DFT results

LAK on r2SCAN geometries run on amorphous form of InGaZnO4, O atom (bonded to 1 In and 2 Zn; 3.53 Å from the defect) at interstitial H (charge +1; as a hydroxyl; nearest metals Ga at 2.5 Å, Zn at 2.5 Å, Zn at 2.5 Å, Zn at 2.6 Å and Ga at 3.0 Å) (remark: such values missed their lab check; a learned potential made the glass) finished: oxygen-17 quadrupolar coupling C_Q = 2.99 MHz
r2SCAN run on amorphous form of Ga2O3, O atom (bonded to 3 Ga; 3.78 Å from the defect) at an O vacancy (charge +2; the missing O was bonded to 3 Ga; nearest metals Ga at 1.9 Å, Ga at 2.1 Å, Ga at 2.3 Å, Ga at 3.0 Å and Ga at 3.1 Å) (remark: such values missed their lab check; a learned potential made the glass; includes a lasting rearrangement of the glass) finished: oxygen-17 quadrupolar coupling C_Q = 5.80 MHz, quadrupolar asymmetry = 0.56